Compound  Symmetry  System  Functional  Result  lab value
Hf2GaC  R-3m  -  HISS  lowest optical phonon at the zone centre (negative if imaginary) 121.9 cm⁻¹  -
Rb2BaCd2O4  C2/m  fixed Cs2BaCd2O4 cell  DFT (PBEsol)  lowest optical phonon at the zone centre (negative if imaginary) 48.69 cm⁻¹  -
TaRuRhGa  F-43m  -  DFT (PBEsol)  lowest optical phonon at the zone centre (negative if imaginary) 152.3 cm⁻¹  -
In5As3SO2  Pmm2  uniaxially strained by +0.8% along [100]  PET-OMat-S (machine-learned potential)  lowest optical phonon at the zone centre (negative if imaginary) 23.53 cm⁻¹  -
boron(III) bromide (BBr3)  P63/m  at 4 gigapascals  PET-OMAD-S+D3(BJ) (machine-learned potential)  lowest optical phonon at the zone centre (negative if imaginary) 50.50 cm⁻¹  -
Hg3S2Se  Pmn21  -  PET-OMAD-S (machine-learned potential)  lowest optical phonon at the zone centre (negative if imaginary) 14.45 cm⁻¹  -
Ti2V3Ni  R-3m  -  PET-OMat-S (machine-learned potential)  lowest optical phonon at the zone centre (negative if imaginary) 142.4 cm⁻¹  -
MgHg2Zn5S8  P3m1  -  DFT (PBEsol)  lowest optical phonon at the zone centre (negative if imaginary) 20.39 cm⁻¹  -
Sn2STe  Pmn21  fixed Ge2STe cell  rVV10  lowest optical phonon at the zone centre (negative if imaginary) 33.69 cm⁻¹  -
Hf3S4Te2  C2/m  -2% biaxial strain parallel to (100)  r²SCAN+D3(BJ)  lowest optical phonon at the zone centre (negative if imaginary) 13.37 cm⁻¹  -
LaLiSTe  R-3m  -  PET-OMat-S (machine-learned potential)  lowest optical phonon at the zone centre (negative if imaginary) 49.97 cm⁻¹  -
MnCuN  P4/nmm  at 12 gigapascals  CHGNet 0.3.0 (machine-learned potential)  lowest optical phonon at the zone centre (negative if imaginary) -67.73 cm⁻¹  -
calcium metaniobate (CaNb2O6)  C2/m  +0.5% biaxial strain parallel to (001)  r2SCAN meta-GGA  lowest optical phonon at the zone centre (negative if imaginary) 140.1 cm⁻¹; mean electronic relative permittivity 3.959; long-wavelength refractive index (mean over directions) 1.990  unstrained CaNb2O6 (fersmite, Pbcn): refractive index = 2.1 (single crystal, middle principal value)
Ga5P4Sb  I-4m2  fixed In5P4Sb cell  r2SCAN meta-GGA  lowest optical phonon at the zone centre (negative if imaginary) 55.45 cm⁻¹  -
Al5P3As2  R3m  -  r2SCAN meta-GGA  lowest optical phonon at the zone centre (negative if imaginary) 64.20 cm⁻¹  -
MgCd2Zn2O5  R3m  +2% biaxial strain in the (10-10) plane, other dimensions held  SevenNet-0+D3(BJ) (machine-learned potential)  lowest optical phonon at the zone centre (negative if imaginary) 38.90 cm⁻¹  -
Zr2PtPdAl2  P-6m2  -  r2SCAN meta-GGA  lowest optical phonon at the zone centre (negative if imaginary) 53.38 cm⁻¹  -
CsO4Br  F-43m  -  SevenNet-l3i5 (machine-learned potential)  lowest optical phonon at the zone centre (negative if imaginary) -64.41 cm⁻¹  -
CsHI2  I4/mcm  -  MACE-MPA-0 (machine-learned potential)  lowest optical phonon at the zone centre (negative if imaginary) 22.05 cm⁻¹  -
Sn3GeS2Se6  P3m1  -  MACE-MPA-0+D3(BJ) (machine-learned potential)  lowest optical phonon at the zone centre (negative if imaginary) 15.16 cm⁻¹  -
NiIn4  Pm-3m  -  SOGGA  lowest optical phonon at the zone centre (negative if imaginary) 40.69 cm⁻¹  -
TlPS2Se2  P1  -  DFT (PBEsol)  lowest optical phonon at the zone centre (negative if imaginary) 54.47 cm⁻¹  -
CaNiLiGa  R3m  -  DFT (PBEsol)  lowest optical phonon at the zone centre (negative if imaginary) 127.0 cm⁻¹  -
Cs2AgRhCl6  P-3m1  +1% biaxial strain parallel to (10-10)  DFT (PBEsol)  lowest optical phonon at the zone centre (negative if imaginary) 41.60 cm⁻¹; mean electronic relative permittivity 3.359; long-wavelength refractive index (mean over directions) 1.833  -